Computed values

## β-Si₃N₄(0001) surface with 6.0 NH₂ and 6.0 NH groups per nm², etch step (*N)2(*NH)SiF + HF(g) + NH3(g) → (*N)(*NH)SiF2 + *NH + NH3(g) (HF breaking the Si-N back bond (to *N), with NH3 as the proton's relay), lateral cell area of 1.50 nm²
RPBE//r²SCAN+rVV10 results
remark: not checked against measurements; a proton is already shared or passed in the adsorbed state
coadsorption energy of the two molecules before reaction (negative = bound): -0.46 eV

## α-cristobalite SiO₂(101) slab terminated by 4.9 single Si–OH groups per nm² of surface, etch step (*NH)SiF3 + HF(g) + H2O(g) → *NH2 + H2O(g) + SiF4(g) (HF breaking the last Si-N back bond, with H2O as the proton's relay), periodic slab with a lateral area of 1.63 nm²
HSE06-D3(BJ)//r²SCAN+rVV10 with a CCSD(T) cluster correction results
remark: not checked against measurements; the reference surface relaxed to a lower form
coadsorption energy E_coads of both reactant molecules (negative = bound): -1.06 eV
overall reaction energy (isolated reactants to isolated products): -0.51 eV
reaction energy from separated reactants to adsorbed products: -1.19 eV